Computed values

With r²SCAN + Landauer transport, we obtain for the CsCl-type RuAl(110)/14.3 O atoms per nm²/CsCl-type RuAl(110) junction (lower layer first, close-packed rows parallel) (remark: this method missed its lab check on sharp joins of pure metals; an idealized interface; it has moments that may be an artifact; a lower structure may exist) a specific resistance of one spin channel alone (spin up) of 13.2 fΩ m² and a specific resistance of one spin channel alone (spin down) of 16.3 fΩ m².